Simulation summary

Formula; Space group; Case; Method; Result
ScZrTi2Sb2; I4mm; -; PBEsol+DMFT; "maximum PM-phase persistent d-shell moment 0.376 μB; largest instantaneous d-shell moment m_inst 1.697 μB; m*/m_band 1.292"
RuNi3Al4; Im-3m, cubic; -; PBEsol+DMFT; "maximum PM-phase persistent d-shell moment 0.101 μB; largest instantaneous d-shell moment m_inst 1.349 μB; m*/m_band 1.160"
BaNbP2O8; C2/m, monoclinic; -; PBEsol+DMFT; "maximum PM-phase persistent d-shell moment 0.933 μB; largest instantaneous d-shell moment m_inst 1.487 μB"
MnGa4; Im-3m; +2% biaxial strain in the (111) plane, other dimensions held; PBEsol+DMFT; "maximum PM-phase persistent d-shell moment 0.773 μB; largest instantaneous d-shell moment m_inst 2.062 μB; m*/m_band 1.814"
LaNiSb2; P4/nmm, tetragonal; +0.5% biaxial strain in the (110) plane; PBEsol+DMFT; "maximum PM-phase persistent d-shell moment 0.074 μB; largest instantaneous d-shell moment m_inst 0.956 μB; m*/m_band 1.202"
Co4PtNi; P6/mmm; -; PBEsol+DMFT; "maximum PM-phase persistent d-shell moment 1.164 μB; largest instantaneous d-shell moment m_inst 1.742 μB; m*/m_band 2.871"
NbO; Pm-3m, cubic; -; PBEsol+DMFT; "maximum PM-phase persistent d-shell moment 0.110 μB; largest instantaneous d-shell moment m_inst 1.581 μB; m*/m_band 1.129"
CaLaCoCu; Amm2, orthorhombic; -; PBEsol+DMFT; "maximum PM-phase persistent d-shell moment 0.272 μB; largest instantaneous d-shell moment m_inst 1.436 μB; m*/m_band 1.278"
Fe2Co; P-3m1, trigonal; -3% biaxial strain in the (0001) plane; PBEsol+DMFT; "maximum PM-phase persistent d-shell moment 2.169 μB; largest instantaneous d-shell moment m_inst 2.530 μB"
Mg2NbO3; Immm; on the lattice of Mg2VO3; PBEsol+DMFT; "maximum PM-phase persistent d-shell moment 0.903 μB; largest instantaneous d-shell moment m_inst 1.791 μB; m*/m_band 2.322"
VRuPtAu; Pmmm, orthorhombic; -; PBEsol+DMFT; "maximum PM-phase persistent d-shell moment 0.730 μB; largest instantaneous d-shell moment m_inst 1.998 μB; m*/m_band 1.536"
A15 Nb3Sn; Pm-3n, cubic; -2% uniaxial strain along [111]; PBEsol+DMFT; "maximum PM-phase persistent d-shell moment 0.173 μB; largest instantaneous d-shell moment m_inst 1.745 μB; m*/m_band 1.126"
Fe4CoSn; P4/mmm, tetragonal; -; PBEsol+DMFT; "maximum PM-phase persistent d-shell moment 2.358 μB; largest instantaneous d-shell moment m_inst 2.650 μB"
CsPdBr3; C2/m, monoclinic; -; PBEsol+DMFT; "maximum PM-phase persistent d-shell moment 0.000 μB; largest instantaneous d-shell moment m_inst 0.799 μB"
AgNi2VS4; P-42m; +1.2% uniaxial strain along [110]; PBEsol+DMFT; "maximum PM-phase persistent d-shell moment 0.457 μB; largest instantaneous d-shell moment m_inst 1.765 μB; m*/m_band 1.974"
MgTi2O5; Cmcm, orthorhombic; -; PBEsol+DMFT; "maximum PM-phase persistent d-shell moment 0.000 μB; largest instantaneous d-shell moment m_inst 1.200 μB"